First-principles data

We ran PBEsol + harmonic transition-state theory on rescaled r2SCAN geometries and vibrations on interstitial I diffusion in cubic PtAl2 (platinum dialuminide) in Fm-3m (at rest I takes a site of Pt and pushes that atom out) (remark: not checked against measurements; the lowest interstitial has a host atom off its site, which may take a high barrier to reach; in the undisturbed crystal it would dissolve less, bind to vacancies much more strongly and perhaps move faster) and found that its log10 of the diffusivity in m²/s (100 °C) is -39.2, its log10 of the diffusivity in m²/s (400 °C) is -24.5, its log10 of the diffusivity in m²/s (800 °C) is -17.8, its activation energy of diffusion (Arrhenius slope at 400 °C) is 2.43 eV and its log10 of the diffusion prefactor D0 in m²/s (400 °C) is -6.3.
We ran PBEsol + harmonic transition-state theory on rescaled r2SCAN geometries and vibrations on F migration by the interstitial mechanism in VN in P-6m2 (on the way F takes a site of N and pushes that atom out, in the fastest direction, nearly isotropic) (remark: not checked against measurements; a lower path may have been missed; most of the impurity would be trapped at vacancies, so a measured diffusivity would be lower) and found that its log10 of the diffusivity in m²/s (100 °C) is -56.5, its log10 of the diffusivity in m²/s (400 °C) is -33.7, its log10 of the diffusivity in m²/s (800 °C) is -23.1, its activation energy of diffusion (Arrhenius slope at 400 °C) is 3.79 eV and its log10 of the diffusion prefactor D0 in m²/s (400 °C) is -5.3.
When interstitial C diffusion in orthorhombic TiSi2 (titanium disilicide) in Cmcm (in the fastest direction, along [001]) is calculated with PBEsol + harmonic transition-state theory on rescaled r2SCAN geometries and vibrations (remark: not checked against measurements; most of the impurity would be trapped at vacancies, so a measured diffusivity would be lower), the log10 of the diffusivity in m²/s (100 °C) is -29.1, the log10 of the diffusivity in m²/s (400 °C) is -18.7, the log10 of the diffusivity in m²/s (800 °C) is -13.9, the activation energy of diffusion (Arrhenius slope at 400 °C) is 1.73 eV and the log10 of the diffusion prefactor D0 in m²/s (400 °C) is -5.8.